trinickel silicide (Ni₃Si) [No. 221], Ar in an interstitial position, another low-energy configuration, substitutional Ar on the Si sublattice with the ejected Si left off-lattice, Ar with 10 Ni and 2 Si neighbors and 0.53 Å from the closest Si site of the perfect crystal
functional: r²SCAN
lowest of the three local vibrational mode energies of Ar (host atoms fixed): 24 meV
energy quantum of the second-highest of the three localised argon vibrations with the host held fixed: 25 meV
highest of the three localised-mode energies of argon (frozen host): 35 meV